Task: estimate the a mean-field microkinetic model on rev-vdW-DF2 (worse than guessing on published processes) result for thermal ALD of Ir on Ir(111) using Ir(EtCp)(COD) and H$_{2}$ (doses: 10 Pa for 2 s then 100 Pa for 10 s, with 5 s purges, cod: 1,5-cyclooctadiene) (remark: this model missed its lab check; the model has no sink for the precursor's carbon, so any that stays limits growth; self-limited growth, with solid C favoured).
Answer: net growth per cycle (GPC) of Ir at 400 °C 0.94 atoms/nm²